TaNb15 in Cmmm, neutral O interstitial, 32-atom cell by DFT-PBEsol -> D(E) averaged from about 0.4 eV below to about 0.4 eV above EF 1.167 states/eV per atom
zinc telluride in P6_422, no. 181, (11-20) face, 11.4 Å thick film by DFT-PBEsol -> surface energy per unit area 0.40 J/m² [expt.: ZnTe (F-43m): surface energy 0.56 J/m² ((110) face, fracture energy, fracture experiments)]
plutonium tribromide in Cmcm, no. 63, free-standing 2D crystal, thickness of 2 layers by rVV10 (remark: doubtful) -> work function Φ 5.75 eV
cobalt(II) fluorosulfate in P-3, no. 147, free-standing 2D crystal, 1 ML by rVV10 -> maximum site-projected spin moment 2.612 μ_B
Pd2CuBaO4 in Ama2, no. 40 by DFT-PBEsol -> enthalpy of formation -1.08 eV atom⁻¹
delafossite CuAlO2 in R-3m, (11-20) surface, 7.1 Å film by rigid-ion Morse (force field) -> surface energy per unit area 1.53 J/m²
ZnPd3Sc4 in P4/mmm, no. 123 by PBEsol+DMFT -> highest long-lived on-site d-electron moment in the paramagnetic (PM) phase 0.015 μ_B, instantaneous d-shell moment (maximum over sites) 0.739 μ_B
TiHfSi2O8 in Immm, no. 71, point defect V_O^{0} (next to 1 Hf, 1 Si and 1 Ti), cell size N_atoms = 48 by DFT-r2SCAN (remark: doubtful: the moment doesn't fit the electron count, so bands are partly filled on this k-mesh) -> net magnetic moment of the simulation cell (spin only) 1.778 μ_B, maximum site-projected spin moment 0.470 μ_B
LaSc3O6 in R3 by DFT-PBEsol -> mean atomic volume 12.5 Å³ per atom
IrAl3 in P63/mmc, Ga substituting for Ir, 5.56% Ga by DFT-PBEsol -> D(E) averaged from about 0.4 eV below to about 0.4 eV above EF 0.249 states/eV per atom
AlCr2ScS6 in R3, no. 146 by BEEF-vdW -> calculated largest energy gap near the Fermi level 0.771 eV, calculated energy gap between occupied and unoccupied states 0.771 eV
AlNbC in P4/nmm, no. 129, (110) face, 4.4 Å thick film by DFT-PBEsol (remark: doubtful) -> D(E) averaged from about 0.2 eV below to about 0.2 eV above EF 0.480 states/eV per atom